Computed values

Within HSE06, cubic Zn4OS3 in P-43m is found to have a calculated least direct gap of 2.24 eV, a density of 4.39 g/cm³ and an energy above competing phases of 82 meV/atom.
monoclinic CuInSeS in Cc (temperature: 300) was studied in HSE06, where its lattice thermal conductivity in its best direction at 300 K by the Boltzmann equation in HSE06 equals 6.60 W/(m K), its mean lattice thermal conductivity with one isotope of each element at 300 K by the Boltzmann equation in HSE06 equals 6.04 W/(m K), its share of the heat-carrying phonons' scattering that is by four-phonon collisions at 300 K by the Boltzmann equation in HSE06 equals 16.3 %, its free path beyond which half of the heat is carried at 300 K by the Boltzmann equation in HSE06 equals 257.3 nm, its lattice thermal conductivity along a at 300 K by the Boltzmann equation in HSE06 equals 6.09 W/(m K) and its lattice thermal conductivity along b at 300 K by the Boltzmann equation in HSE06 equals 5.41 W/(m K).
trigonal PbSe2 in P-3m1 was studied in optB86b-vdW, where its magnetic moment equals 0.00 μB per atom.
Within HSE06, with r²SCAN's spin-orbit correction, BaO3 in Aea2 is found to have a calculated band gap in the photodiode of 4.49 eV.
Within r²SCAN+rVV10, SrLa3Te4 in R-3m is found to have a bulk modulus of 53 GPa.
trigonal RaSr2MgSi2O8 in P-3m1 was studied in r²SCAN, where its density equals 5.41 g/cm³, its energy above competing phases equals -19 meV/atom and its cohesive energy equals 6.01 eV/atom.
Within PBEsol, orthorhombic YNiAl4 in Cmcm is found to have a magnetic moment of 0.00 μB per atom.
trigonal Hf2(CN2)N2 in P-3m1 was studied in HSE06, where its lattice thermal conductivity along a at 300 K by the Boltzmann equation in HSE06 equals 3.38 W/(m K), its lattice thermal conductivity along b at 300 K by the Boltzmann equation in HSE06 equals 3.38 W/(m K), its lattice thermal conductivity along c at 300 K by the Boltzmann equation in HSE06 equals 3.31 W/(m K), its free path beyond which half of the heat is carried at 300 K by the Boltzmann equation in HSE06 equals 8.5 nm, its mean lattice thermal conductivity with one isotope of each element at 300 K by the Boltzmann equation in HSE06 equals 3.36 W/(m K) and its share of the heat-carrying phonons' scattering that is by four-phonon collisions at 300 K by the Boltzmann equation in HSE06 equals 23.4 %.
CuAu-ordered Ga2SbAs in P-4m2 (element: Sb) was studied in PBEsol, harmonic, where its root-mean-square displacement of Sb along one axis at 298 K by PBEsol equals 0.0979 Å.
a monoclinic Ti2V3C4(101) slab in C2/m was studied in r²SCAN, where its surface energy equals 2.13 J/m².
monoclinic In2Te2Se in Cc was studied in HSE06, where its calculated band gap equals 1.73 eV.
Within full matrix elements in PBEsol, on HSE06's bands, tetragonal Ag2WSe4 in I-42m is found to have an electron mobility from full matrix elements of 170 cm²/(V s).
Within r²SCAN+U, Ba3Fe2WO9 in P63/mmc is found to have a calculated least direct gap of 1.80 eV.
Mg2TeS in R3m was studied in r²SCAN+rVV10, where its density equals 3.14 g/cm³, its energy above competing phases equals 97 meV/atom and its cohesive energy equals 3.57 eV/atom.
Within r²SCAN, a tetragonal Pd5BiSe2(001) slab in I4/mmm is found to have a surface energy of 0.08 J/m².
Within HSE06, monoclinic Bi6TiO8(PO4)2 in C2 is found to have a magnetic moment of 0.00 μB per atom.
Within r²SCAN+rVV10, CuCdGaS3 in Cc (temperature: 300) is found to have a lattice thermal conductivity along c at 300 K by the Boltzmann equation in r2SCAN of 4.60 W/(m K).
Within r²SCAN+rVV10, for the best-conducting or the mean polarisation, cubic Ga3S4 in P-43m is found to have an energy of the lowest plasmon for the best-conducting or the mean polarisation of 1.71 eV.
orthorhombic In3GeO6 in Cmc21 was studied in HSE06, where its free path beyond which half of the heat is carried at 300 K by the Boltzmann equation in HSE06 equals 24.2 nm, its share of the heat-carrying phonons' scattering that is by four-phonon collisions at 300 K by the Boltzmann equation in HSE06 equals 5.0 % and its rise in the lattice thermal conductivity in HSE06 at 300 K with one isotope of each element equals 0.1 %.
monoclinic PbTi3O7 in P21/m was studied in r²SCAN with the gap of HSE06, with independent particles, where its highest principal long-wave refractive index equals 2.36 and its energy of the single oscillator that stands for its dispersion equals 7.1 eV.
BiIn3S6 in P21/m was studied in HSE06, where its calculated least direct gap equals 2.77 eV, its density equals 4.47 g/cm³ and its energy above competing phases equals 24 meV/atom.
Sc6Ni2Si in P-62m was studied in r²SCAN, where its density equals 3.96 g/cm³, its energy above competing phases equals 107 meV/atom, its cohesive energy equals 4.60 eV/atom and its states at Fermi level equals 0.90 per eV per atom.
tetragonal Na2PdH2 in I4/mmm was studied in r²SCAN, where its bulk modulus equals 30 GPa.
Within r²SCAN+rVV10, monoclinic SrCa3Mg4Si8O24 in P2 is found to have a lowest optical vibration at Γ of 88 cm⁻¹ and a highest vibration at Γ, with the longitudinal shift of 1156 cm⁻¹.
trigonal SrMnTeO6 in P312 was studied in HSE06, where its calculated band gap equals 4.36 eV.
a hexagonal InGaS3(10-10) slab in P61 was studied in r²SCAN+rVV10, where its surface energy equals 0.60 J/m².
Within PBE0, of the electrons alone, at long wavelengths, monoclinic KZrF5 in P21/c is found to have a birefringence of 0.064 and a refractive index of 1.405.
Cd3Zr2O7 in Cmc21 was studied in the Bethe-Salpeter equation (on r²SCAN's bands), where its binding energy of the lowest singlet exciton by the Bethe-Salpeter equation equals 0.216 eV, its height of the lowest singlet exciton above the lowest triplet equals 20.1 meV, its separation of the lowest singlet from the first that isn't dark equals 109 meV and its height of the first bright exciton above the lowest singlet equals 139 meV.
orthorhombic BaSi6N8 in Imm2 was studied in r²SCAN, of the electrons alone, at long wavelengths, where its birefringence equals 0.050 and its refractive index equals 2.104.
trigonal CaZnTeS in P3m1 was studied in r²SCAN, where its shear modulus equals 10 GPa and its Young's modulus equals 28 GPa.
a tetragonal YNb2Al4(110) slab in I4/mmm was studied in r²SCAN, where its surface energy equals 1.82 J/m².
CuNiMnO4 in P4322 was studied in r²SCAN+U, where its bulk modulus equals 183 GPa.